Computed values

monoclinic HfO2, point defect Ru_i, charge -1, spin 1/2, about C1 symmetry, nucleus: O with 3 Hf at 2.03 to 2.12 Å, 2.85 Å from the atom with the most spin by DFT-HSE06 (remark: this charge is never the stable one) => net p spin on the atom (in its PAW sphere) 0.028 electrons
low quartz (SiO2), (V_O–Al_Si) defect complex, charge 0, spin 1/2, about C1 symmetry, nucleus: O with 2 Si at 1.60 to 1.62 Å, 1.6 Å from the atom with the most spin, the higher in isotropic coupling's size of 2 such by DFT-HSE06 (remark: this charge is never the stable one) => net p spin on the atom (in its PAW sphere) 0.038 electrons
sapphire (Al2O3), (V_O–C_Al) defect complex, charge 0, spin 1/2, about C1 symmetry, nucleus: O with 4 Al at 1.80 to 2.03 Å, 2.41 Å from the atom with the most spin by DFT-HSE06 (remark: this charge is never the stable one) => net p spin on the atom (in its PAW sphere) 0.028 electrons